Computed values

PBEsol on HSE06 geometries gives interstitial Ti in diamond cubic Si in Fd-3m (charge +1, spin 3/2, about Td symmetry, nucleus: Ti with 10 Si at 2.47 to 2.77 Å, part of the defect and with the most spin) a N↑ − N↓ in the atom's Voronoi cell of 1.092 electrons.